DFT results

- InGa2AlAs4 in I-4: PBEsol B0 66 GPa